DFT results

At the RPBE//r2SCAN+rVV10 level, the reaction CH3* + H* → CH4(g) (recombinative desorption) at two neighbouring rebonded atoms at a step's foot (Si-CH3 and Si-H) on otherwise clean Si(001)-(2×1) with rebonded SB step edges (in-plane supercell area 4.73 nm²) (remark: r2SCAN+rVV10 missed its lab check on barriers; its electronic state is in doubt; other bonds change too; the steps were kept buckled, though a level form with spins is lower in some methods) shows a backward barrier from the adsorbed products of 1.37 eV.

According to rev-vdW-DF2, the adsorbed Ta(HI)NI3 species on the N-terminated (10-11) facet of ε-phase TaN (remark: some starts fell apart, so it may be short-lived) has a sum of net atomic Bader charges over the adsorbate of -1.28 e, a ΔΦ upon adsorption (1 adsorbate per 1.12 nm²) of 0.54 eV and a highest harmonic vibrational frequency of the adsorbate of 2087 1/cm.

According to ωB97M-V//ωB97X-D3(BJ), the gas-phase dissociative electron attachment e⁻ + MoO2(acac)2 → MoO2(acac)⁻ + acac (acac: acetylacetonato) (remark: not checked against measurements; a ground state's spin is unsure) has a 0 K thermochemical limit for the reaction of 1.75 eV.

At the rev-vdW-DF2 level, the reaction AlH2(acac)* → AlH(acac)* + H* on Al/Ir-terminated IrAl(110) (acac: acetylacetonate) shows an Al–H distance in the transition state, breaking bond of 2.80 angstrom, a modulus of the imaginary harmonic frequency of the transition structure on a rigid slab of 417 1/cm, a transition-state net Bader charge of the adsorbate of 0.93 e and a ZPE(TS) − ZPE(reactant state) of -0.06 eV.

At the r²SCAN level, ZrO2:Y (Pca2₁, 6.25% cation-site substitution, 1.56% of O sites vacant for charge balance) (epitaxially strained to the (111) plane of the polar phase at 0% biaxial strain, in its own lowest-energy orientation, single Zr30Y2O63 SQS) (remark: not checked against measurements) shows a shortest edge length of the pseudo-cubic unit cell of 5.089 angstrom, an intermediate edge length of the pseudocubic cell of 5.132 angstrom and a largest pseudocubic lattice parameter of 5.290 angstrom.

According to ωB97X-D3(BJ), gaseous GaH2(NHtBu)⁻ (doublet, anion of: (tert-butylamido)dihydridogallium) (remark: the ion is at best metastable) has a zero-point energy of 4.070 eV.

At the r2SCAN+rVV10 level, a 6-atom Ta cluster on α-cristobalite SiO2(101) with 4.9 single silanols per nm² (lowest heaped or upright form) (remark: may include a change of the surface itself) shows a shortest intracluster Ta–Ta distance of 2.53 angstrom, a nearest-neighbor distance to a surface O atom of 2.12 angstrom, a total Bader charge of the cluster of 1.16 e, a sum of the Hirshfeld spin moments of the cluster atoms of 0.1 Bohr magnetons and a cluster–support adhesion energy, E_adh (gas-phase cluster fixed in the adsorbed geometry as reference, positive for binding) of 3.19 eV.

According to RPBE//rev-vdW-DF2, the reaction Rh(CO)2* → Rh(CO)* + CO* on Si-terminated MnP-type RhSi(011) (axes b < a < c) (remark: this method puts whole depositions too far uphill) has a reaction energy at infinite separation of the adsorbed species of 0.63 eV.